Simulation summary

crystal, system, theory, remark, result
interstitial F in a non-crystalline In-Ga-Zn mixed oxide (In:Ga:Zn = 1:1:2 by moles of metal), "site occupied as fluoride at defect charge -1, F lying 2.10 Å from one Zn and 2.20 and 2.44 Å from two In cations, electron chemical potential at the CBM, ½F2 reference state", r²SCAN, a learned potential made the glass; not checked against measurements; one site in one model, "defect formation energy, q = -1 -3.37 eV"
Mo/Ta(100) (single adatom), -, RPBE, the same calculation in r2SCAN+rVV10 missed its lab check on metal adatoms, "adatom adsorption energy, E_ads = E(slab+atom) − E(slab) − E(atom) -5.508 eV"
CuAu-ordered GaAlAs2, "substitutional C impurity at the Al site (C_Al), ordered alloy, chemical potentials referenced to the elemental phases", r²SCAN with HSE06 band edges, not checked against measurements, energy of defect formation with the Fermi level at the gap centre 5.26 eV; stable charge state q at midgap EF 1 e
second transition structure in the reaction where HCl cleaves the Si–N bond of Si(OH)3–NHSiH3 (a molecular model of silicon nitride) in water, "3 further explicit waters, etchant at 1 mol/L, its parts already together, associative path; at this point: Si-N breaks", B3LYP-D4/C-PCM, -, silicon–nitrogen separation along the bond to the leaving group 2.490 Å; unsigned wavenumber of the imaginary mode 145 1/cm